| crystal | symmetry | system | method | remark | result |
|---|---|---|---|---|---|
| (100) cubic Sn$_{3}$Ag$_{3}$Ge$_{2}$P$_{6}$ surface | I$\bar{4}$3m | - | r2SCAN | - | surface energy 0.76 J/m^2 |
| orthorhombic Pd$_{5}$Sc$_{2}$Ge$_{3}$ | Cmc2$_{1}$ | - | r2SCAN | - | crystallographic density D$_{x}$ 8.52 g/cm³; ΔE vs. competing phases 46 meV/atom; cohesive energy E$_{c}$ 4.77 eV atom⁻¹; electronic density of states at the Fermi level N(E$_{F}$) 0.52 per eV per atom |
| Ti3GeO8 | C222 | - | r2SCAN | - | E$_{form}$ -2.93 eV atom⁻¹ |
| (110) orthorhombic InCdAgSe$_{3}$ surface | C222$_{1}$ | - | r2SCAN | on (110), next to Cd and Se | r²SCAN barrier height E$_{b}$ for dissociative chemisorption of gaseous H$_{2}$ 1.388 eV; dissociation barrier of adsorbed H$_{2}$ (r2SCAN) 1.44 eV; r2SCAN TS energy for H$_{2}$ dissociation relative to the gas-phase molecule and clean surface 1.39 eV; dissociative chemisorption energy of H$_{2}$ with fragments on neighbouring sites at the r²SCAN level 1.22 eV |
| tetragonal InMg$_{2}$CuTe$_{4}$ | I$\bar{4}$2m | - | r2SCAN+rVV10 | - | E$_{form}$ -0.66 eV atom⁻¹ |
| Ga3AlP4 | P-43m | - | r2SCAN | - | theoretical bandgap energy 1.88 eV |
| trigonal SrGe$_{4}$O$_{9}$ | P321 | - | r2SCAN | - | magnetic moment per atom 0.00 Bohr magnetons per atom |
| orthorhombic Rb$_{3}$OCl | Pnma | - | r2SCAN+rVV10 | - | modulus of rigidity 9 GPa; Young's modulus E 24 GPa |
| Na2PbIn2O6 | C2/m | - | r2SCAN | - | bulk modulus 78 GPa |
| HfTeSe | P21/m | (001) surface, slab: large | the study of adsorption in BEEF-vdW (on RPBE's structures) | - | BEEF-vdW ensemble uncertainty in the H adsorption energy 0.09 eV |
| CaCd3O4 | Cmmm | - | HSE06 | - | theoretical bandgap energy 1.59 eV |
| cubic TiFeTe | F$\bar{4}$3m | - | r2SCAN+rVV10 | - | atomic volume 16.5 Å^3/atom |
| PbSnTe2 | R-3m | neutral Te vacancy, Te-rich | r2SCAN+rVV10 | - | defect formation enthalpy ΔH$_{f}$ 2.18 eV |
| MgAl5O7N | R3m | - | HSE06 | - | theoretical direct band gap 5.78 eV |
| tetragonal PdSmSb$_{2}$ | P4/nmm | - | r2SCAN | 4f moments left out | magnetic moment per atom 0.00 Bohr magnetons per atom |
| Ba2Ca2As2O | I4/mmm | - | r2SCAN+rVV10 | - | modulus of rigidity 34 GPa; Young's modulus E 84 GPa |